Calculated properties

compound	space group	system	method	remark	result
HfTiSnS6	Cm	-	rVV10	-	calculated band-gap energy 0.40 eV
Ag2BaInSe4	I-42m	neutral missing In atom, 32-atom cell, μi = μi(pure element)	r²SCAN	-	formation enthalpy 4.26 eV
Na3NpO4	Fmmm	-	PBEsol	-	maximum local spin moment 1.666 μ_B
Hf5SSe9	P3m1	neutral O in an interstitial position, 45 atoms per supercell	HSE06+D3(BJ)	-	calculated maximum gap around the Fermi energy 0.860 eV; calculated gap between the highest occupied and lowest unoccupied levels 0.860 eV
ZrMn2B2	I4/mmm	(100) surface, 6.7 Å film	PBEsol	-	WF 4.45 eV
In3Ga2P2As3	Cm	neutral P-on-As antisite (next to 3 Ga and 1 In), 30-atom cell	HSE06	-	calculated maximum gap around the Fermi energy 0.974 eV; calculated gap between the highest occupied and lowest unoccupied levels 0.974 eV
Sb5Se8	F-43m	Cl substituting for Se (3-fold site), 1 in 32	rev-vdW-DF2	doubtful: the cells may differ in a second way, such as a distortion that only some of them made, so their differences needn't come from the stated change	density of states within about 0.4 eV of the Fermi energy 0.333 states/eV per atom
As2CsRu2	I4/mmm	-	r²SCAN	-	volume 24.4 Å³/atom
Ag4Ge2Sr	P2/m	neutral missing Ge atom, 28 atoms per supercell	PBEsol	-	density of states within about 0.4 eV of the Fermi energy 0.355 states/eV per atom
L10 AuCu	P4/mmm	Mn substituting for Cu, 1 in 16	r²SCAN	-	lattice constant a 2.893 Å; c-axis lattice parameter 3.497 Å; average distance from the dopant site to its 12 nearest neighbors 2.778 Å; atomic volume change ΔΩ/Ω0 0.792 %
S5SeSn2Zr	Cm	2D slab, 1L	HISS	-	calculated smallest valence-to-conduction band gap at the same k-point 2.183 eV; hole eff. mass (directional harmonic avg.) 0.314 m_e
V2Sn2S5Se3	Pm	As substituting for Se (site 2 of 3), 1 in 6	rVV10	-	M_tot per cell 3.715 μ_B; maximum local spin moment 1.042 μ_B
AsFrK2(110) surface	Fm-3m	t_film = 5.9 Å	HSE06	-	VBM depth below vacuum 1.99 eV
BiS4SbSeSn2	Cm	-	PBEsol	-	formation energy -0.35 eV/atom
B3N2Zr6	C2/m	-	MS-B86bl	doubtful: it includes the strain energy of another functional's geometry	formation energy -0.94 eV/atom
HfZrTi2As2	Cmcm	-	PBEsol	-	formation energy -1.02 eV/atom
S5Se5Sn4Ti	P3m1	Br substitutional on Se (site 3 of 5), 1 of 15 replaced	LDA	doubtful	M_tot per cell 0.443 μ_B; maximum local spin moment 0.046 μ_B
Ca2I6Mn	R-3	2D slab, 1L	r²SCAN+rVV10	-	maximum local spin moment 4.656 μ_B
ScMo5	Cmmm	neutral Sc-on-Mo antisite (next to 6 Mo and 2 Sc), 36-atom cell	HSE12s	-	density of states within about 0.4 eV of the Fermi energy 0.579 states/eV per atom
F6Pb2Sr(001) surface	Immm	t_film = 6.2 Å	sX-LDA	-	calculated band-gap energy 5.25 eV
InMg2Pd9	P4/mmm	Sn substitutional on In, 1 of 4 replaced	r²SCAN	-	substitution energy -0.06 eV
In2PdRh3Y2	P3m1	-	r²SCAN	-	lattice constant a 4.512 Å; c-axis lattice parameter 8.866 Å
BaO3Ti(001) surface	C2/c	t_film = 5.9 Å	HSE06	-	surface energy per unit area 0.54 J m⁻²
CsGaHg2Te4	I222	-	HSE06	-	calculated band-gap energy 2.06 eV
C4MoSi3	Fmm2	-	r²SCAN	-	volume 11.3 Å³/atom
YGaAl2	P4/mmm	Pb substituting for Al, 1 in 16	PBEsol	-	substitution energy 0.57 eV
Ca6PdBi2	P-62m	(10-10) surface, 21.7 Å film	r²SCAN+SOC	-	WF 2.83 eV
ScInZnSe3	Cmcm	(110) surface, 3.7 Å film	HISS	-	VBM depth below vacuum 5.63 eV
Sr3CoIrO6	R-3c	neutral Co vacancy, 44-atom cell	r²SCAN	doubtful: the run may have ended in a false, metastable or unconverged electronic or spin state	density of states within about 0.4 eV of the Fermi energy 0.377 states/eV per atom; degree of spin polarisation around EF -83.03 %; M_tot per cell 15 μ_B; maximum local spin moment 2.749 μ_B
Ca2Pt4Sn3Zn	C222	In substitutional on Sn (4-fold site), 1 of 9 replaced	PBEsol	-	substitution energy 0.27 eV
Mo4Ta3(0001) surface	R-3m	t_film = 13.0 Å	PET-MAD-S 1.6 (machine-learned potential)	-	surface energy per unit area 3.58 J m⁻²
MnSi2Zr6	P-62m	-	v2-sregTM	-	density of states within about 0.4 eV of the Fermi energy 1.072 states/eV per atom